1. tantalum niobium carbide TaNb2C3 [P-6m2], ε_biax = +2.4% in the (0001) plane, all other strains zero: DFT (PBE) calculated band gap 0.00 eV
2. zinc-blende cadmium sulfide [F-43m], -1.5% isotropic strain within the (001) plane: DFT (PBE) energy relative to the unstrained cell 2.006 meV/atom, mean in-plane stress, positive in tension -0.737 GPa
3. LuScO3 [P3m1]: DFT (PBE) mean electron mass 1.04 electron masses
4. fluorite zirconia: DFT (PBEsol) elastic constant C44 81.19 GPa, Poisson's ratio (Hill average) 0.291, longitudinal speed of sound in a polycrystal 8.184 km/s, transverse speed of sound in a polycrystal 4.443 km/s, elastic Debye temperature 666.4 K [measured: C44 = 60 GPa (cubic, single crystal, Y2O3-stabilised, 4-20 wt% Y2O3), Poisson's ratio = 0.31 (cubic, 298 K); ZrO2 (phase not stated): longitudinal speed of sound = 7.02 km/s (ceramic, sample density 5.70 g/cm3), transverse speed of sound = 3660 m/s (ceramic, sample density 5.70 g/cm3)]
5. BaCaMn2O6 [P4/mmm]: DFT (LDA) (remark: not the ground state) largest spin moment on one atom 2.433 μB
6. ordered Cd0.5Zn0.5Te [P3m1], +1.5% isotropic strain within the (0001) plane: DFT (PBE) lattice constant a 4.576 Å, lattice constant c 7.393 Å, density 5.362 g/cm³, mean distance to the nearest neighbour 2.742 Å, shortest distance from Te to its first shell of neighbours 2.684 Å, longest distance from Te to its first shell of neighbours 2.862 Å
7. SbBAs2 [P3m1]: rev-vdW-DF2 density 5.202 g/cm³, mean distance to the nearest neighbour 2.318 Å, lattice constant a 3.519 Å, mean distance from the As site to its first shell of neighbours 2.292 Å
8. H2TeO3 [P1]: r²SCAN+D3(BJ) mean electron mass 0.83 electron masses